Calculated properties

compound  space group  case  functional  remark  calculated band gap [eV]
calcium peroxide (CaO2)  Fm-3m  -  HSE12  doubtful: a missing or small moment may come from starting with too little spin, or none  0.0
K2CuC2O6  Fdd2  -  HISS  -  5.0
RuPt6Ni  P4/mmm  -  HSE06  -  0.0
Mg2AgAl  P6_3/mmc  same cell size and shape as Mg2CuAl  HSE06  -  0.0
Nb2Mg  I4/mmm  -  HISS  -  0.0
Ru6CoNi3  P4mm  under biaxial strain of -3.6% in the (001) plane, other dimensions fixed  PBEsol  -  0.0
VPO5  P42/mbc  -1% uniaxial strain along [001]  HSE06  -  3.4
HgCr2O4  I41/amd  -  HISS  -  3.9
ScNiGa5  P4/mmm  -  HSE06  -  0.0
Cs2NiTeO6  P-3m1  under 4 GPa pressure  SCAN  -  1.8
NbW2Mo4  C2/m  -0.8% [001] uniaxial strain  r²SCAN  -  0.0
Cs2CuTe2  C2/m  -  HSE06  -  0.0